[LDA] tetragonal La₂Pt₃Pd₃ (P-4m2), biaxially strained by +2% in the (100) plane: strain energy = 7.863 meV per atom, mean biaxial stress (tension positive) = 3.405 GPa
[PET-OMat-S (machine-learned potential)] Au (Fm-3m), +1.6% uniaxial strain along [001], other dimensions held: strain energy = 1.891 meV per atom, uniaxial stress σ (positive in tension) = 2.078 GPa
[SevenNet-l3i5 (machine-learned potential)] monoclinic WGeSi (Cm), ε_[100] = -1.2%, uniaxial: strain energy = 1.793 meV per atom, uniaxial stress σ (positive in tension) = -3.356 GPa
[PET-MAD-S 1.6+D3(BJ) (machine-learned potential)] monoclinic AlCl₃ (C2/m), biaxially strained by -0.75% in the (001) plane: strain energy = 0.843 meV per atom, mean biaxial stress (tension positive) = -0.830 GPa
[PBE] monoclinic CrAlB₃ (Cm), -3% (001) biaxial strain, out-of-plane dimension fixed: strain energy = 28.92 meV per atom, mean biaxial stress (tension positive) = -18.03 GPa
[PET-OMAD-S (machine-learned potential)] SnGe (Pmma), -0.8% uniaxial strain along [100]: strain energy = 0.338 meV per atom, uniaxial stress σ (positive in tension) = -0.465 GPa
[rigid-ion Morse (force field)] trigonal MgZn₂O₃ (P3m1), +3% (10-10) biaxial strain, out-of-plane dimension fixed: strain energy = 18.02 meV per atom, mean biaxial stress (tension positive) = 7.651 GPa
[MACE-MPA-0 (machine-learned potential)] monoclinic Ag₃Cu₃Sn₂ (Pm), +2% (100) biaxial strain, out-of-plane dimension fixed: strain energy = 7.238 meV per atom, mean biaxial stress (tension positive) = 3.204 GPa